DFT results

a-Si3N4 with an areal density of 4.3 per nm² for NH2 and 4.3 per nm² for NH, reaction Ru(dmbd)(CO)3 → Ru(dmbd)(CO)2* + CO (Ru(dmbd)(CO)3 = tricarbonyl(2,3-dimethylbutadiene)ruthenium) at a full inhibitor layer of acetic acid (bound by AcOH + NH2* → C2H3O2* + NH3; 4.3 per nm²), less one molecule per cell,, 1.16 nm² cell | HSE06-D3(BJ)//r²SCAN+rVV10 (remark: not checked against measurements; its edge-sharing tetrahedra may be unusually reactive; one patch of a glass that a learned potential made; the slab has a lower form) | reaction energy (from the separated reactants to the adsorbed products) 0.48 eV